{"formula": "C4F6", "sg": "No. 166", "case": "at 4.5 GPa", "xc": "r2SCAN+D3(BJ)", "atomic volume [Å³/atom]": 11}